rhombohedral HfSi3O8 (R3m)
functional: LDA
computed Eg: 4.41 eV

layered Li2MnO3 (C2/m)
functional: HSE03
magnetic moment per atom: 0.00 μ_B/atom